First-principles data

crystal; space group; case; theory; remark; E_a(Pt, ⊥ c, 300 °C) for net transport, non-tracer [eV]; common logarithm of the basal-plane net-transport diffusivity (not the tracer value) of platinum in cm²/s at 100 °C; common logarithm of the basal-plane net-transport diffusivity (not the tracer value) of platinum in cm²/s at 300 °C; common logarithm of the basal-plane net-transport diffusivity (not the tracer value) of platinum in cm²/s at 400 °C
Al3Pt2; P-3m1; Al excess of 0.2 at.%; PBEsol + transition-state theory with r2SCAN vibrations; "the same calculation in r2SCAN missed its lab check on diffusion in compounds; a lower path may exist"; 2.62; -39.5; -27.1; -23.7